* amorphous HfO2 with 6.7 OH per nm², Si atom (bonded to 4 I, and to 2 O of the surface) of intact adsorbed SiI4, coverage 0.84 per nm²: r2SCAN+rVV10 (remark: one small patch, and a learned potential made the glass; at best metastable, as a reacted form is lower) Si-I bond length (min) 2.59 Å, distance from Si to its farthest bonded I neighbor 2.79 Å, d(Si–O_surf) 1.78 Å, z − z(top heavy atom of the adsorbate-free surface) 0.3 Å